AlMe2Cl adsorbed on Co(0001), with a full layer of H in fcc hollows, coverage 1.19 per nm², intact by r²SCAN+rVV10 -> net Bader charge on the adsorbate -0.01 e, work function change on adsorption 0.41 eV, magnitude of the adsorbate's Hirshfeld spin moment 0.01 μB